Computed values

## PPtSn (P2₁/c)
r2SCAN results
onset of interband transitions: 0.42 eV
total solar absorptance of an opaque surface: 51 %
luminous transmittance of a 10 nm thick film: 20 %
hyperbolic bandwidth: 0.00 eV
average interband dielectric loss factor ε″ over the 800–2500 nm band: 12

## Rh2WO6 (P42/mnm)
r2SCAN results
onset of interband transitions: 1.22 eV
total solar absorptance of an opaque surface: 64 %
luminous transmittance of a 10 nm thick film: 33 %
hyperbolic bandwidth: 0.00 eV
average interband dielectric loss factor ε″ over the 800–2500 nm band: 1.0

## BrGaHg (P3m1)
r2SCAN+rVV10 results
onset of interband transitions: 1.46 eV
total solar absorptance of an opaque surface: 64 %
luminous transmittance of a 10 nm thick film: 36 %
hyperbolic bandwidth: 0.00 eV
average interband dielectric loss factor ε″ over the 800–2500 nm band: 0.20

## Ag₃BO₃ (P6₃/mmc)
r2SCAN+rVV10 results
onset of interband transitions: 0.83 eV
total solar absorptance of an opaque surface: 83 %
luminous transmittance of a 10 nm thick film: 82 %
hyperbolic bandwidth: 0.00 eV
average interband dielectric loss factor ε″ over the 800–2500 nm band: 1.1